compound  space group  method  computed least direct gap [eV]
beryllium boride BeB2  No. 216  hybrid DFT (HSE06)  1.74
PtGeTe2Br2  P3m1  hybrid DFT (HSE06)  1.17